Computed values

Formula & Symmetry & Method & Alloy formation enthalpy from the Cm parent compounds In5GaAs6 and In5GaN6 [meV atom⁻¹] \\
\hline
In5GaAs4N2 & P1 & DFT-PBE & 84.51 \\